Calculated properties

Formula & Case & Theory & Cu-Cl distance at the transition state (a bond that the reaction forms) [Å] & Cu-Cl distance at the transition state (a bond that the reaction breaks, shortest of 4) [Å] & Cu-Cl distance at the transition state (a bond that the reaction breaks, longest of 4) [Å] & Lower bound on the transition state's imaginary frequency [cm-1] \\
\hline
Cl-covered Cu(100) (5.9 Cl atoms per nm² on the terrace) & etch step *CuCl + *Cl → CuCl2(g) (the Cu is an adatom, and takes Cl from the terrace), in-plane supercell area: 1.01 nm2 & r²SCAN+rVV10 & 2.91 & 2.29 & 3.01 & 91 \\